First-principles data

Task: estimate the HISS result for ZrNbSi<sub>2</sub> in P2<sub>1</sub>/m, monoclinic.
Answer: density of states within about 0.2 eV of the Fermi level 0.345 states/eV per atom